DFT results

Formula, Symmetry, Functional, Formation energy [eV per atom]
CaPdO2, C2/m, r2SCAN, -1.86
Sr₄O₃, No. 129, r2SCAN, -2.50
Na₂W₄O₁₃, No. 2, r2SCAN, -2.27
SrYPd₂Bi₃, No. 11, r2SCAN, -0.80
NiCoAlO₄, No. 122, r2SCAN, -1.96
TaFe₂Rh, No. 99, r2SCAN, -0.23
TiRu₂O₆, No. 113, r2SCAN, -1.89
La₂CoSb₄, No. 115, r2SCAN, -0.85
SrRuO₅, No. 181, r2SCAN+U, -1.43
Sc₂Mn₃Si, No. 5, r2SCAN, -0.36
CuHfO3, Pc, r2SCAN, -2.52
ZrB3, P63/mmc, r2SCAN, -0.40